Simulation summary

Crystal, Space group, System, Functional, Atomic volume [Å³ per atom]
tetragonal Ru3ZnSi2, No. 123, at 9 GPa, PET-OMat-S (machine-learned potential), 12.5